With PET-MAD corrected by r²SCAN+rVV10, by classical dynamics, we obtain for AgTaMoS4 [Pmma] an activation energy of Ag's diffusion in the perfect crystal, in dynamics under a potential corrected by DFT of 0.14 eV, a log tracer diffusion coefficient of Ag (or its upper limit) at 600 K in the perfect crystal of -4.37 log₁₀ of cm²/s and a log10 of Ag's ionic conductivity (or its upper limit) at 600 K in the perfect crystal, in dynamics under a potential corrected by DFT of 0.33 S/cm.